When loss of the cyclic CCHCHCHCH ligand from adsorbed Rh(cyclo-CCHCHCHCH) to the Rh(111) surface, leaving Rh* is calculated with r2SCAN+rVV10//rev-vdW-DF2 (remark: this method puts whole depositions too far uphill; the slab's lower magnetic state isn't used), the reaction energy (each species adsorbed separately) is 0.91 eV.
We ran optB88-vdW//rev-vdW-DF2 on the elementary step Rh(C2H5)Cl2* → RhCl2* + C2H5* on RhAl(110) with mixed Al/Rh termination (remark: this method puts whole depositions too far uphill) and found that its reaction energy (each species adsorbed separately) is -0.07 eV.